At the CCSD(T) embedded in RPA+ level, P migration by the vacancy mechanism in SiC (3C, on Si's site, paired with a vacancy of Si, charge +1) (remark: In r2SCAN the search met a form with two or more host atoms on other elements' sites, 3.4 eV under the path's top; The program warned of excitonic_instability at the lowest form or on the highest hop, so an electronic state may not be the lowest; At the highest saddle the closed shell isn't the lowest electronic state; If the spin changes on the way, to 2 unpaired electrons, the barrier in r2SCAN could be as low as 5.68 eV; If the spin changes on the way, to 2 unpaired electrons, the barrier in HSE06 could be as low as 6.40 eV; HSE06's gap at that k-point is only 0.21 eV in one structure, and the RPA is unsure at small gaps; HSE06's own value at that k-point differs by 0.35 eV from that with the cell's usual sampling, so the defect's levels disperse or its state differs; The program warned of excitonic_instability and gap_may_close; The region's orbitals weren't clearly set apart from the rest in both structures, so the two regions may not be alike; this method missed its lab check) shows a migration barrier in all three dimensions of 6.80 eV.